Simulation summary

With r2SCAN+U, we obtain for Co$_3$As$_2$O$_6$ (I$\bar{4}$3m, no. 217) (gap: HSE06, wavelength: 589, thickness: 500) a theoretical E$_P$ at the smallest direct gap of 0.04 eV.
With r2SCAN+U, we obtain for RbCrZrF$_7$ (Cmcm, no. 63) (remark: the magnetic order is undecided) a largest site-resolved magnetic moment of 3.16 μ_B, a magnetic polarization J of 0.00 T and an energy by which FM order is favored over the best competing order of 0.0 meV per magnetic atom.